Calculated properties

Calculations on TiVO4 (I-4m2) (at 4 GPa) with LAK yield a DOS near E_F (about ±0.2 eV) of 0.483 states/eV per atom, a spin polarization near the Fermi level of 99.96 % and a largest atomic spin magnetic moment of 1.029 μB.
With PBE, we obtain for Ni₃Ag₃Sn₂ (P4̄m2) (ε_biax = -3% in the (110) plane, all other strains zero) a mean distance to the closest neighbouring atom of 2.657 Å, a shortest center-to-vertex distance in the Ag coordination polyhedron of 2.658 Å and a maximum first-shell bond length around silver of 3.304 Å.